First-principles data

* orthorhombic Al1 As2 In3 Sb2 (Cmm2, No. 35): CAM-B3LYP computed bandgap energy 2.78 eV
* rhombohedral Ba3 O8 Sb2 (R-3m, No. 166), lattice fixed to that of Ba$_{3}$As$_{2}$O$_{8}$: DFT-HSE06 computed bandgap energy 4.84 eV